{"compound": "NdPaN₂Se", "space_group": "P2/m", "method": "HSE06", "remark": "4f levels left out", "theoretical energy band gap [eV]": 2.21}
{"compound": "K₂Co₂O₃", "space_group": "C2", "method": "r2SCAN+U", "site magnetic moment (max.) [μB]": 2.34, "spontaneous magnetization [T]": 0.00, "FM stabilisation energy against the most favourable competing order [meV per magnetic atom]": -107.6}
{"compound": "LaScO3", "space_group": "Imma", "method": "r2SCAN", "B0 [GPa]": 163}
{"compound": "CuInSnS₄ thiospinel", "space_group": "Imma", "method": "r2SCAN+rVV10", "net magnetic moment μ [μB/atom]": 0.00}
{"compound": "NaSnF₃", "space_group": "Pnma", "method": "r2SCAN", "heat of formation [eV/atom]": -2.60}
{"compound": "Na₂Be₂O₃", "space_group": "P2₁/c", "method": "evGW0", "theoretical energy band gap [eV]": 8.19}
{"compound": "RhTeCl", "space_group": "P3̄m1", "method": "vdW-DF-cx", "ρ [g/cm^3]": 6.49, "decomposition energy (negative if stable) [meV per atom]": 12}
{"compound": "LaMgSi", "space_group": "P4/nmm", "method": "r2SCAN", "site magnetic moment (max.) [μB]": 0.29, "spontaneous magnetization [T]": 0.13, "abs(P(EF)) [%]": 3, "FM stabilisation energy against the most favourable competing order [meV per magnetic atom]": 18}
{"compound": "Ca2Pd8As", "space_group": "P4/mmm", "system": "compare: mixture", "method": "LDA", "volume V calculated within the local density approximation (LDA) [Å³ per atom]": 15.90, "LDA-calculated formation enthalpy ΔHf at 0 K [eV/atom]": -0.544}
{"compound": "Nb2Ru2Sb2H", "space_group": "Cm", "system": "no spin", "method": "r2SCAN", "ρ [g/cm^3]": 8.74, "atomisation energy per atom [eV/atom]": 5.00}
{"compound": "Ba2RhTaO6", "space_group": "Fm-3m", "system": "(100) surface", "method": "r2SCAN", "surface formation energy [J/m^2]": 1.33}
{"compound": "La₂Ni₅C₃", "space_group": "P4/mbm", "method": "r2SCAN", "ρ [g/cm^3]": 7.32, "decomposition energy (negative if stable) [meV per atom]": -45, "atomisation energy per atom [eV/atom]": 5.72, "N(EF) [per eV per atom]": 0.23}
{"compound": "AlPO₄ (framework type CAN) at T = 293 K and p = 3.4 bar", "system": "single-component CF₄", "method": "VASP (PBE-D3)", "intracrystalline diffusion barrier [RT]": 0.175, "log10(KH [mmol g⁻¹ bar⁻¹])": 1.07}
{"compound": "VGa₂", "space_group": "I4₁/amd", "method": "r2SCAN", "net magnetic moment μ [μB/atom]": 0.00}
{"compound": "H|Si1Ge1|CN at +2.5% strain with 20×10¹² electrons per cm²", "method": "r2SCAN", "Stark shift of the band gap [meV]": -44}
{"compound": "AlInAs₂ with its cation plane in contact with +1% strained germanium", "method": "Our DFT code (LDA)", "remark": "positive if it keeps its carrier in the second material", "valence band discontinuity [eV]": 0.869, "CBO [eV]": 0.145}